TaGeSi (space group #107), +1.5% equibiaxial strain in (001) / PBEsol / V/N: 15 Å3/atom